Simulation summary

transition-state theory on RPBE//r2SCAN+rVV10 predicts that the etch step (*C)3CH + H2O(g) → (*C)2CH(OH) + *CH (H2O breaking the C-C back bond) on H-saturated diamond(111) with every topmost C atom capped by one H (0.88 nm² surface cell) (remark: r2SCAN+rVV10 missed its lab check on barriers) has a log₁₀[r(1 Torr, 25 °C)/s⁻¹] for reaction from the gas phase (r per free site) of -110.6, a log₁₀[r(1 Torr, 250 °C)/s⁻¹] for reaction from the gas phase (r per free site) of -61.8 and a log₁₀[r(1 Torr, 600 °C)/s⁻¹] for reaction from the gas phase (r per free site) of -35.8.
transition-state theory on r2SCAN+rVV10 gives the ligand transfer F* + SiBr(CH3)3 → Br* + SiF(CH3)3, which hands Br to a top La atom (originally bonded to 9 F) on LaF₃(0001) facet (1.33 nm² surface cell) (remark: this method missed its lab check on barriers) a log10 of the rate of passing over the activation barrier in s⁻¹ per available site, gas reactant at 1 Torr, 150 °C of -2.1, a log10 of the rate of passing over the activation barrier in s⁻¹ per available site, gas reactant at 1 Torr, 250 °C of -1.7, a log10 of the rate of passing over the activation barrier in s⁻¹ per available site, gas reactant at 1 Torr, 350 °C of -1.5, a log10 k (k in s⁻¹) at 150 °C, starting from the adsorbed state of 3.0, a log10 k (k in s⁻¹) at 250 °C, starting from the adsorbed state of 4.5 and a log10 k (k in s⁻¹) at 350 °C, starting from the adsorbed state of 5.6.
transition-state theory on RPBE//r2SCAN+rVV10 predicts that the reaction O-H* + Si3H8 → O-SiH2(SiH3)* + SiH4 (first ligand exchange) on hydroxylated HfO₂(1̄11) of the monoclinic phase, with 2.3 terminal and 2.3 bridging OH groups per nm² (1.31 nm² supercell) (remark: r2SCAN+rVV10 missed its lab check on barriers) has a log10 of the pseudo-first-order rate constant (s⁻¹) for reaction of a free site with the gas at 1 Torr and 100 °C of -17.8, a log10 of the pseudo-first-order rate constant (s⁻¹) for reaction of a free site with the gas at 1 Torr and 200 °C of -14.0, a log10 of the pseudo-first-order rate constant (s⁻¹) for reaction of a free site with the gas at 1 Torr and 300 °C of -11.6 and a log10 of the pseudo-first-order rate constant (s⁻¹) for reaction of a free site with the gas at 1 Torr and 400 °C of -9.9.
transition-state theory on HSE06-D3(BJ)//r2SCAN+rVV10 with a ωB97M-V cluster correction predicts that the etch step (*O)SiF(CH3)2 + HF(g) → *OH + SiF2(CH3)2(g) (HF breaking the last Si-O back bond) on α-cristobalite SiO2(101) with 4.9 single silanols per nm² (1.63 nm² cell) (remark: r2SCAN+rVV10 missed its lab check on barriers) has a log₁₀[r(1 Torr, 25 °C)/s⁻¹] for reaction from the gas phase (r per free site) of -8.3, a log₁₀[r(1 Torr, 250 °C)/s⁻¹] for reaction from the gas phase (r per free site) of -3.6, a log₁₀[r(1 Torr, 600 °C)/s⁻¹] for reaction from the gas phase (r per free site) of -1.0, a log₁₀ of the surface reaction rate constant k (s⁻¹) from the adsorbed state at 25 °C of -7.8, a log₁₀ of the surface reaction rate constant k (s⁻¹) from the adsorbed state at 250 °C of 1.2 and a log₁₀ of the surface reaction rate constant k (s⁻¹) from the adsorbed state at 600 °C of 6.0.
transition-state theory on r2SCAN+rVV10 predicts that the etch step (*N)SiF3 + HF(g) → *NH + SiF4(g) (HF breaking the last Si-N back bond; once the site has reacted with 2 HF) on F/NH-terminated β-Si₃N₄(0001) (6.0 F/nm², 6.0 NH/nm²) (1.50 nm² surface cell) (remark: this method missed its lab check on barriers) has a log₁₀[r(1 Torr, 25 °C)/s⁻¹] for reaction from the gas phase (r per free site) of -10.0, a log₁₀[r(1 Torr, 250 °C)/s⁻¹] for reaction from the gas phase (r per free site) of -4.7, a log₁₀[r(1 Torr, 600 °C)/s⁻¹] for reaction from the gas phase (r per free site) of -1.9, a log₁₀ of the surface reaction rate constant k (s⁻¹) from the adsorbed state at 25 °C of -6.2, a log₁₀ of the surface reaction rate constant k (s⁻¹) from the adsorbed state at 250 °C of 1.3 and a log₁₀ of the surface reaction rate constant k (s⁻¹) from the adsorbed state at 600 °C of 5.3.
transition-state theory on ωB97M-V//r2SCAN+rVV10 gives the reaction PH3(g) → PH2* + H* (dissociative adsorption; PH2 goes to the Ga atom and H to the As atom) at two bonded surface atoms (bare Ga and bare As) on clean GaAs(110) (ε∥ = −3.0%) (1.27 nm² surface cell) (remark: r2SCAN+rVV10 missed its lab check on barriers) a log10 of the gas-surface reaction rate in s⁻¹ per free site at a reactant gas pressure of 1 Torr and 400 °C of -5.3, a log10 of the gas-surface reaction rate in s⁻¹ per free site at a reactant gas pressure of 1 Torr and 550 °C of -3.8, a log10 of the gas-surface reaction rate in s⁻¹ per free site at a reactant gas pressure of 1 Torr and 700 °C of -2.8, a log10 k (s⁻¹) for barrier crossing from the adsorbed state, 400 °C of -0.1, a log10 k (s⁻¹) for barrier crossing from the adsorbed state, 550 °C of 2.2 and a log10 k (s⁻¹) for barrier crossing from the adsorbed state, 700 °C of 3.8.
transition-state theory on r2SCAN+rVV10 gives the etch step CF4(g) → CF3 (on 1 Ni) + F (on 3 Ni) (CF4 breaking its C-F bond) on Ni(111) at zero adsorbate coverage (0.83 nm² surface cell) (remark: not checked against measurements) a log10 of the rate of passing over the activation barrier in s⁻¹ per available site, gas reactant at 1 Torr, 25 °C of -21.2, a log10 of the rate of passing over the activation barrier in s⁻¹ per available site, gas reactant at 1 Torr, 250 °C of -10.4, a log10 of the rate of passing over the activation barrier in s⁻¹ per available site, gas reactant at 1 Torr, 600 °C of -4.3, a log10 k (k in s⁻¹) at 25 °C, starting from the adsorbed state of -14.7 and a log10 k (k in s⁻¹) at 250 °C, starting from the adsorbed state of -2.7.
transition-state theory on RPBE//r2SCAN+rVV10 predicts that the ligand transfer F* + MoO2Cl2 → Cl* + MoO2FCl, which hands Cl to a top Zn atom (originally bonded to 4 F and 1 O) on fluorinated (101̄0)-oriented wurtzite ZnO, fluorine areal density 11.9×10¹⁴ cm⁻² (1.34 nm² surface cell) (remark: r2SCAN+rVV10 missed its lab check on barriers; a lower path may exist; other bonds change too; the surface is metastable, as it has a lower form) has a log10 of the rate of passing over the activation barrier in s⁻¹ per available site, gas reactant at 1 Torr, 150 °C of -10.5, a log10 of the rate of passing over the activation barrier in s⁻¹ per available site, gas reactant at 1 Torr, 250 °C of -8.4 and a log10 of the rate of passing over the activation barrier in s⁻¹ per available site, gas reactant at 1 Torr, 350 °C of -7.0.
transition-state theory on HSE06-D3(BJ)//r2SCAN+rVV10 gives the etch step (*Ge)(*GeH)2Ge(NH2) + H2O(g) → (*Ge)(*GeH)Ge(NH2)(OH) + *GeH2 (H2O breaking the Ge-Ge chain bond) on H-terminated Ge(110) (one H per surface Ge atom) (1.36 nm² surface cell) (remark: r2SCAN+rVV10 missed its lab check on barriers) a log₁₀[r(1 Torr, 25 °C)/s⁻¹] for reaction from the gas phase (r per free site) of -31.7, a log₁₀[r(1 Torr, 250 °C)/s⁻¹] for reaction from the gas phase (r per free site) of -17.5, a log₁₀[r(1 Torr, 600 °C)/s⁻¹] for reaction from the gas phase (r per free site) of -9.7, a log₁₀ of the surface reaction rate constant k (s⁻¹) from the adsorbed state at 25 °C of -27.3, a log₁₀ of the surface reaction rate constant k (s⁻¹) from the adsorbed state at 250 °C of -11.0 and a log₁₀ of the surface reaction rate constant k (s⁻¹) from the adsorbed state at 600 °C of -2.4.
transition-state theory on HSE06-D3(BJ)//r2SCAN+rVV10 with a CCSD(T) cluster correction predicts that the etch step (*Si)2(*SiH)Si• + CH3Cl(g) → (*Si)2(*SiH)SiCl + CH3(g) (the dangling bond taking Cl from CH3Cl) on Si(100)-(2×1), with one H on each dimer atom (1.18 nm² cell) (remark: this method missed its lab check on barriers; semilocal DFT tends to lower or remove radicals' barriers) has a log₁₀[r(1 Torr, 25 °C)/s⁻¹] for reaction from the gas phase (r per free site) of -2.1, a log₁₀[r(1 Torr, 250 °C)/s⁻¹] for reaction from the gas phase (r per free site) of 0.4, a log₁₀[r(1 Torr, 600 °C)/s⁻¹] for reaction from the gas phase (r per free site) of 2.0, a log₁₀ of the surface reaction rate constant k (s⁻¹) from the adsorbed state at 25 °C of 3.4, a log₁₀ of the surface reaction rate constant k (s⁻¹) from the adsorbed state at 250 °C of 7.4 and a log₁₀ of the surface reaction rate constant k (s⁻¹) from the adsorbed state at 600 °C of 9.5.
transition-state theory on HSE06-D3(BJ)//r2SCAN+rVV10 predicts that the etch step H2O2(g) → H2O (near the surface, with no covalent bond to it) + O (on a further Ge and its neighbour Ge), with the surface's Ge-Ge and Ge-Ge parted (the first reaction of H2O2 near the Ge-Ge back bond of (*Ge)(*Si)(*SiH)GeH) on H-terminated Si₀.₅Ge₀.₅(100)-(2×1) with one H per dimer atom (near the site: one Ge that starts bonded to Si at 2.38, Ge at 2.44, Ge at 2.44 and Ge at 2.46 Å, 1.22 nm² cell) (remark: r2SCAN+rVV10 missed its lab check on barriers; another bond may react more easily; one random arrangement of the alloy) has a log₁₀[r(1 Torr, 25 °C)/s⁻¹] for reaction from the gas phase (r per free site) of -12.4, a log₁₀[r(1 Torr, 250 °C)/s⁻¹] for reaction from the gas phase (r per free site) of -5.7, a log₁₀[r(1 Torr, 600 °C)/s⁻¹] for reaction from the gas phase (r per free site) of -1.9, a log₁₀ of the surface reaction rate constant k (s⁻¹) from the adsorbed state at 25 °C of -6.8, a log₁₀ of the surface reaction rate constant k (s⁻¹) from the adsorbed state at 250 °C of 1.3 and a log₁₀ of the surface reaction rate constant k (s⁻¹) from the adsorbed state at 600 °C of 5.6.
transition-state theory on HSE06-D3(BJ)//r2SCAN+rVV10 predicts that the etch step Cl2(g) → Cl (on 1 Al) + Cl (on 1 O) (Cl2 breaking its Cl-Cl bond) on bare α-Al2O3(1-102) (1.22 nm² cell) (remark: not checked against measurements; a lower path may exist) has a log₁₀[r(1 Torr, 250 °C)/s⁻¹] for reaction from the gas phase (r per free site) of 1.9, a log₁₀[r(1 Torr, 600 °C)/s⁻¹] for reaction from the gas phase (r per free site) of 2.1, a log₁₀ of the surface reaction rate constant k (s⁻¹) from the adsorbed state at 25 °C of 1.2, a log₁₀ of the surface reaction rate constant k (s⁻¹) from the adsorbed state at 250 °C of 5.9 and a log₁₀ of the surface reaction rate constant k (s⁻¹) from the adsorbed state at 600 °C of 8.4.
transition-state theory on rev-vdW-DF2//r2SCAN+rVV10 predicts that the ligand transfer F* + SiHCl(CH3)2 → H* + SiFCl(CH3)2, which hands H to a top Al atom (originally bonded to 4 F and 2 O) on amorphous AlOF model (1.39 nm² surface cell) (remark: r2SCAN+rVV10 missed its lab check on barriers; a lower path may exist; one site of one small amorphous model; the barrier may be largely the molecule's release from another site; the starting site has a lower form) has a log10 of the rate of passing over the activation barrier in s⁻¹ per available site, gas reactant at 1 Torr, 150 °C of -12.8, a log10 of the rate of passing over the activation barrier in s⁻¹ per available site, gas reactant at 1 Torr, 250 °C of -10.4, a log10 of the rate of passing over the activation barrier in s⁻¹ per available site, gas reactant at 1 Torr, 350 °C of -8.8, a log10 k (k in s⁻¹) at 150 °C, starting from the adsorbed state of -8.8, a log10 k (k in s⁻¹) at 250 °C, starting from the adsorbed state of -4.9 and a log10 k (k in s⁻¹) at 350 °C, starting from the adsorbed state of -2.3.
transition-state theory on RPBE//r2SCAN+rVV10 predicts that the ligand transfer O* + SiF4 → O-SiF3* + F*, which hands F to a top Ti atom (originally bonded to 5 O) on bare rutile TiO2(110) (1.15 nm² cell) (remark: not checked against measurements; sensitive to the slab's thickness; this method's largest rise lies between other states) has a log10 of the rate of passing over the activation barrier in s⁻¹ per available site, gas reactant at 1 Torr, 150 °C of -8.1, a log10 of the rate of passing over the activation barrier in s⁻¹ per available site, gas reactant at 1 Torr, 250 °C of -6.3 and a log10 of the rate of passing over the activation barrier in s⁻¹ per available site, gas reactant at 1 Torr, 350 °C of -5.0.
transition-state theory on RPBE//r2SCAN+rVV10 predicts that the reaction PH3(g) + CH3* → PH2* + CH4(g) (exchange with a surface group; the molecule's H atom bonds to the surface group's C atom, and the rest of the molecule stays on the surface) at a surface In atom on otherwise unpassivated InAs(110) surface (H on an adjacent As, 1.57 nm² surface cell) (remark: not checked against measurements) has a log10 of the gas-surface reaction rate in s⁻¹ per free site at a reactant gas pressure of 1 Torr and 400 °C of -5.7, a log10 of the gas-surface reaction rate in s⁻¹ per free site at a reactant gas pressure of 1 Torr and 550 °C of -4.3 and a log10 of the gas-surface reaction rate in s⁻¹ per free site at a reactant gas pressure of 1 Torr and 700 °C of -3.3.
transition-state theory on rev-vdW-DF2//r2SCAN+rVV10 predicts that the reaction H2O → OH* + H* (dissociative adsorption) on Re(0001) surface, no adsorbates or surface termination groups (1.05 nm² surface cell) (remark: r2SCAN+rVV10 missed its lab check on barriers) has a log10 of the gas-surface reaction rate in s⁻¹ per free site at a reactant gas pressure of 1 Torr and 100 °C of 2.0, a log10 of the gas-surface reaction rate in s⁻¹ per free site at a reactant gas pressure of 1 Torr and 200 °C of 2.1, a log10 of the gas-surface reaction rate in s⁻¹ per free site at a reactant gas pressure of 1 Torr and 300 °C of 2.2, a log10 of the gas-surface reaction rate in s⁻¹ per free site at a reactant gas pressure of 1 Torr and 400 °C of 2.3, a log10 k (s⁻¹) for barrier crossing from the adsorbed state, 100 °C of 4.9 and a log10 k (s⁻¹) for barrier crossing from the adsorbed state, 200 °C of 6.4.
transition-state theory on ωB97M-V//r2SCAN+rVV10 predicts that the reaction H2(g) + CH3* → H* + CH4(g) (exchange with a surface group; the molecule's H atom bonds to the surface group's C atom, and the rest of the molecule stays on the surface) at a surface In atom on otherwise clean InP(111)A-2×2 (a neighbouring P bears H, 1.80 nm² cell) (remark: not checked against measurements) has a log10 of the gas-surface reaction rate in s⁻¹ per free site at a reactant gas pressure of 1 Torr and 400 °C of -7.6, a log10 of the gas-surface reaction rate in s⁻¹ per free site at a reactant gas pressure of 1 Torr and 550 °C of -5.7 and a log10 of the gas-surface reaction rate in s⁻¹ per free site at a reactant gas pressure of 1 Torr and 700 °C of -4.3.
transition-state theory on RPBE//r2SCAN+rVV10 gives the reaction SiF4(g) → SiF3* + F* (dissociative adsorption; SiF3 goes to the Si atom and F to the C atom) at an atom of a step's edge and the lower terrace's nearest (bare Si and bare C) on otherwise H-terminated 4H-SiC(0001̄) with bilayer steps (2.62 nm² surface cell) (remark: r2SCAN+rVV10 missed its lab check on barriers; a barrierless path may exist; a lower path may exist) a log10 of the gas-surface reaction rate in s⁻¹ per free site at a reactant gas pressure of 1 Torr and 1100 °C of -2.0, a log10 of the gas-surface reaction rate in s⁻¹ per free site at a reactant gas pressure of 1 Torr and 1350 °C of -1.1 and a log10 of the gas-surface reaction rate in s⁻¹ per free site at a reactant gas pressure of 1 Torr and 1600 °C of -0.5.
transition-state theory on HSE06-D3(BJ)//r2SCAN+rVV10 predicts that the etch step CHF3(g) → CHF2 (on 1 P) + F (on 1 Ga) (CHF3 breaking its C-F bond) on bare GaP(110) (1.25 nm² cell) (remark: not checked against measurements) has a log10 of the rate of passing over the activation barrier in s⁻¹ per available site, gas reactant at 1 Torr, 25 °C of -18.7, a log10 of the rate of passing over the activation barrier in s⁻¹ per available site, gas reactant at 1 Torr, 250 °C of -10.0, a log10 of the rate of passing over the activation barrier in s⁻¹ per available site, gas reactant at 1 Torr, 600 °C of -5.1, a log10 k (k in s⁻¹) at 25 °C, starting from the adsorbed state of -12.6, a log10 k (k in s⁻¹) at 250 °C, starting from the adsorbed state of -2.3 and a log10 k (k in s⁻¹) at 600 °C, starting from the adsorbed state of 3.2.
transition-state theory on rev-vdW-DF2//r2SCAN+rVV10 predicts that the reaction H2(g) + C2H5* → H* + C2H6(g) (exchange with a surface group; the molecule's H atom bonds to the surface group's C atom, and the rest of the molecule stays on the surface) at a surface In atom on H-terminated InN(0001) apart from the reaction site (three-quarters of the surface atoms H-terminated, an adjacent In among them, A = 1.30 nm² per cell) (remark: not checked against measurements) has a log10 of the gas-surface reaction rate in s⁻¹ per free site at a reactant gas pressure of 1 Torr and 400 °C of -3.0, a log10 of the gas-surface reaction rate in s⁻¹ per free site at a reactant gas pressure of 1 Torr and 550 °C of -1.8 and a log10 of the gas-surface reaction rate in s⁻¹ per free site at a reactant gas pressure of 1 Torr and 700 °C of -0.9.
transition-state theory on HSE06-D3(BJ)//r2SCAN+rVV10 gives the reaction SiH3CH3(g) → SiH2CH3* + H* (dissociative adsorption) at the two atoms of one dimer (bare Ge and bare Ge) on clean Ge0.875Sn0.125(001)-2×1, strained to the lattice of Ge (−1.9%) (2.56 nm² cell) (remark: r2SCAN+rVV10 missed its lab check on barriers; a lower path may exist; one random arrangement of the alloy) a log10 of the gas-surface reaction rate in s⁻¹ per free site at a reactant gas pressure of 1 Torr and 300 °C of 0.0, a log10 of the gas-surface reaction rate in s⁻¹ per free site at a reactant gas pressure of 1 Torr and 400 °C of 0.3, a log10 of the gas-surface reaction rate in s⁻¹ per free site at a reactant gas pressure of 1 Torr and 500 °C of 0.6, a log10 k (s⁻¹) for barrier crossing from the adsorbed state, 300 °C of 5.4, a log10 k (s⁻¹) for barrier crossing from the adsorbed state, 400 °C of 6.4 and a log10 k (s⁻¹) for barrier crossing from the adsorbed state, 500 °C of 7.2.
transition-state theory on r2SCAN+rVV10 predicts that the reaction Sb(CH3)3(g) → Sb(CH3)2* + CH3* (dissociative adsorption; Sb(CH3)2 goes to the Sb atom and CH3 to the In atom) at two bonded surface atoms (bare In and bare Sb) on clean InSb(110) surface (1.80 nm² surface cell) (remark: this method missed its lab check on barriers) has a log10 of the gas-surface reaction rate in s⁻¹ per free site at a reactant gas pressure of 1 Torr and 300 °C of -7.4, a log10 of the gas-surface reaction rate in s⁻¹ per free site at a reactant gas pressure of 1 Torr and 400 °C of -6.2, a log10 of the gas-surface reaction rate in s⁻¹ per free site at a reactant gas pressure of 1 Torr and 500 °C of -5.3, a log10 k (s⁻¹) for barrier crossing from the adsorbed state, 300 °C of -3.3, a log10 k (s⁻¹) for barrier crossing from the adsorbed state, 400 °C of -1.0 and a log10 k (s⁻¹) for barrier crossing from the adsorbed state, 500 °C of 0.7.
transition-state theory on r2SCAN+rVV10 gives the reaction GeH4(g) → GeH3* + H* (dissociative adsorption; GeH3 goes to the N atom and H to the Ga atom) at two top atoms that face each other across a trough (bare Ga and bare N) on clean GaN(101̄0) surface (1.32 nm² surface cell) (remark: this method missed its lab check on barriers) a log10 of the gas-surface reaction rate in s⁻¹ per free site at a reactant gas pressure of 1 Torr and 700 °C of 3.3, a log10 of the gas-surface reaction rate in s⁻¹ per free site at a reactant gas pressure of 1 Torr and 900 °C of 3.2, a log10 of the gas-surface reaction rate in s⁻¹ per free site at a reactant gas pressure of 1 Torr and 1100 °C of 3.2, a log10 k (s⁻¹) for barrier crossing from the adsorbed state, 700 °C of 10.4, a log10 k (s⁻¹) for barrier crossing from the adsorbed state, 900 °C of 10.6 and a log10 k (s⁻¹) for barrier crossing from the adsorbed state, 1100 °C of 10.8.
transition-state theory on RPBE//r2SCAN+rVV10 predicts that the etch step CH3Cl(g) → CH3 (on 1 Al and 2 Ru) + Cl (on 2 Ru) (CH3Cl breaking its C-Cl bond) on clean RuAl(110) (1.00 nm² surface cell) (remark: not checked against measurements; its electronic state is in doubt; r2SCAN+rVV10's magnetism here may be an artefact) has a log10 of the rate of passing over the activation barrier in s⁻¹ per available site, gas reactant at 1 Torr, 250 °C of -2.7 and a log10 of the rate of passing over the activation barrier in s⁻¹ per available site, gas reactant at 1 Torr, 600 °C of 0.1.
transition-state theory on RPBE//r2SCAN+rVV10 gives the reaction NH3(g) + CH3* → NH2* + CH4(g) (exchange with a surface group; the molecule's H atom bonds to the surface group's C atom, and the rest of the molecule stays on the surface) at a surface Ga atom on clean GaN(101̄0) but for one Al atom in the closest like top site not directly bonded to the site (H on an adjacent N, 1.32 nm² surface cell) (remark: not checked against measurements) a log10 of the gas-surface reaction rate in s⁻¹ per free site at a reactant gas pressure of 1 Torr and 700 °C of 1.2, a log10 of the gas-surface reaction rate in s⁻¹ per free site at a reactant gas pressure of 1 Torr and 900 °C of 1.4, a log10 of the gas-surface reaction rate in s⁻¹ per free site at a reactant gas pressure of 1 Torr and 1100 °C of 1.6, a log10 k (s⁻¹) for barrier crossing from the adsorbed state, 700 °C of 6.1, a log10 k (s⁻¹) for barrier crossing from the adsorbed state, 900 °C of 7.4 and a log10 k (s⁻¹) for barrier crossing from the adsorbed state, 1100 °C of 8.3.
transition-state theory on HSE06-D3(BJ)//r2SCAN+rVV10 predicts that the ligand transfer F* + HBr → Br* + HF, which hands Br to a top Al atom (originally bonded to 6 F) on six-coordinate site of α-AlF₃(011̄2) (1.92 nm² surface cell) (remark: r2SCAN+rVV10 missed its lab check on barriers; a higher saddle may lie on the way; a lower path may exist) has a log10 of the rate of passing over the activation barrier in s⁻¹ per available site, gas reactant at 1 Torr, 150 °C of -2.3, a log10 of the rate of passing over the activation barrier in s⁻¹ per available site, gas reactant at 1 Torr, 250 °C of -1.5, a log10 of the rate of passing over the activation barrier in s⁻¹ per available site, gas reactant at 1 Torr, 350 °C of -0.9, a log10 k (k in s⁻¹) at 150 °C, starting from the adsorbed state of -1.9, a log10 k (k in s⁻¹) at 250 °C, starting from the adsorbed state of 1.0 and a log10 k (k in s⁻¹) at 350 °C, starting from the adsorbed state of 3.0.
transition-state theory on HSE06-D3(BJ)//r2SCAN+rVV10 gives the ligand transfer F* + SiCl3(CH3) → Cl* + SiFCl2(CH3), which hands Cl to a top Zr atom (originally bonded to 5 F and 3 O) on fluorinated (1̄11) surface of monoclinic ZrO₂ with 18.0 F atoms per nm² (1.33 nm² surface cell) (remark: r2SCAN+rVV10 missed its lab check on barriers; a higher saddle may lie on the way; the starting site has a lower form; the surface is metastable, as it has a lower form) a log10 of the rate of passing over the activation barrier in s⁻¹ per available site, gas reactant at 1 Torr, 150 °C of -3.6, a log10 of the rate of passing over the activation barrier in s⁻¹ per available site, gas reactant at 1 Torr, 250 °C of -2.9, a log10 of the rate of passing over the activation barrier in s⁻¹ per available site, gas reactant at 1 Torr, 350 °C of -2.3, a log10 k (k in s⁻¹) at 150 °C, starting from the adsorbed state of 0.7, a log10 k (k in s⁻¹) at 250 °C, starting from the adsorbed state of 2.8 and a log10 k (k in s⁻¹) at 350 °C, starting from the adsorbed state of 4.2.